Formula  Symmetry  Method  Calculated bandgap energy [eV]
Ti3N2  R-3c  DFT-HSE06  0.00